| crystal | space group | system | method | result |
|---|---|---|---|---|
| Cu<sub>2</sub>CdSnO<sub>4</sub> | C2/m | (100) plane strained biaxially by -3.6% | GGA-PBEsol | lattice constant a 11.96 Å; lattice constant b 3.141 Å; lattice constant c 5.699 Å; density 6.625 g/cm³; mean distance to the nearest neighbour 1.910 Å; shortest distance from Sn to its first shell of neighbours 2.035 Å |
| Mg3Al2N4 | C2/c | - | LDA | mean electron effective mass 0.28 m_e |